crystal, space group, case, theory, remark, result
Mg15ZnB144N16, R3m, -, r2SCAN, -, calculated density 2.65 g cm⁻³; E_hull (compound itself excluded from the hull) 0 meV per atom; E_coh per atom 6.08 eV per atom
LuGaO3, P63cm, -, "the study of doping limits (r²SCAN, against HSE06's band edges)", -, "upper limit of the Fermi level under n-type doping, measured down from the CBM -0.33 eV; p-type doping limit above the VBM 1.34 eV; min(n-type doping limit below CBM, p-type doping limit above VBM) -0.33 eV"
SrS2, I4/mcm, -, r²SCAN+rVV10, -, cell volume per atom 23.6 Å^3/atom
PrZrO2N, P21/c, -, r2SCAN, -, formation energy from the elements -2.99 eV per atom
ScWSi, P-62m, (20-21) surface plane, LDA, -, surface energy γ 2.26 J m⁻²
ZnInON, P3m1, -, r²SCAN+rVV10, -, formation energy from the elements -0.85 eV per atom
orthorhombic CaZrO3, Pnma, Na_i, "the study of a defect (r²SCAN, against HSE06's band edges, with one trapped carrier's self-interaction removed)", -, "energy of formation of the defect with the Fermi energy at the gap centre, in the growth limit that favours it 1.16 eV; formation energy of interstitial Na at mid-gap, referenced to elemental Na 1.16 eV"
In2Zr3Te6, C2/m, (010) surface plane, RPBE, relaxed again to a volume 9% larger than its try's, RPBE adsorption energy of OH -1.15 eV
rock-salt BaO, Fm-3m, -, "r²SCAN+rVV10, for its lowest face", -, γs 0.53 J m⁻²; ionization potential of the surface 3.23 eV
Nd2SiS, I41/amd, -, r²SCAN+rVV10, -, calculated density 5.62 g cm⁻³; E_hull (compound itself excluded from the hull) 25 meV per atom; electronic DOS g(EF) 0.23 per eV per atom
UNi2Ge2, I4/mmm, -, r²SCAN+rVV10, -, formation energy from the elements -0.52 eV per atom
ScPd2Sn2, Pmmn, (001) surface, r2SCAN, -, surface energy γ 1.07 J m⁻²